Computed values

- ScHfTe4 [P2/m, #10], Nb_Hf, site fraction 1/4: optB88-vdW density of states within about 0.4 eV of the Fermi level 0.369 states/eV per atom